{"formula": "NiCo2Ga3", "sg": "P4/mmm", "xc": "r2SCAN", "lowest optical phonon at the zone centre (negative if imaginary) [cm⁻¹]": 113.4}
{"formula": "Heusler Ni2SnV", "sg": "Fm-3m, No. 225", "xc": "rSCAN", "remark": "doubtful: it includes the strain energy of another functional's geometry", "formation energy [eV/atom]": -0.13}
{"formula": "Ag8Cr", "sg": "I4/mmm, No. 139", "xc": "PBEsol+DMFT", "largest lasting moment of a d shell in the paramagnet [μB]": 4.605, "largest instantaneous moment of a d shell [μB]": 4.650}
{"formula": "ordered Cd0.4Zn0.6O", "sg": "R3m, No. 160", "case": "lattice fixed to that of Mg2Zn3O5", "xc": "PBE0", "calculated smallest direct gap [eV]": 2.181, "experiment": "Cd0.4Zn0.6O (alloy, wurtzite, P63mc): optical gap = 2.95 eV (direct, electrodeposited polycrystalline film, optical transmission)"}